Computed values

r2SCAN+rVV10 predicts that the reaction O-H* + MoCl5 → O-MoCl4* + HCl on rutile SnO₂(110) bearing 4.7 on-top (terminal) OH and 4.7 bridging OH per square nanometre (1.29 nm² cell) (remark: other bonds change too; sensitive to the slab's thickness; the saddle may be that of another motion) has a H–Cl separation at the saddle point for the bond that forms of 1.33 Å, a Mo–O separation at the saddle point for the bond that forms of 1.74 Å, an O–H separation at the saddle point for the bond that breaks of 1.64 Å, a Mo–Cl separation at the saddle point for the bond that breaks of 3.98 Å, a lower bound on the magnitude of the imaginary vibrational frequency at the transition state of 39 1/cm and a ΔZPE‡ relative to the separated reactants of -0.09 eV.